DFT results

A Ga atom (bonded to 4 O; 3.23 Å from the defect) at an O vacancy holding two H (charge 0; as two H on metals; the missing O was bonded to 2 In, 1 Ga and 1 Zn; nearest metals In at 2.0 Å, Ga at 2.3 Å, In at 2.5 Å, Zn at 2.5 Å and Zn at 3.4 Å) in reduced-density amorphous InGaZnO$_{4}$ (ρ = 4.75 g cm⁻³) was studied in r²SCAN (remark: not checked against measurements; a learned potential made the glass; with the core hole its sign may differ), where its initial-state Ga 1s binding-energy shift (relative to its element's mean in the defect-free film) equals -0.27 eV and its initial-state Ga 1s binding-energy shift (relative to the same atom without the defect) equals 0.17 eV.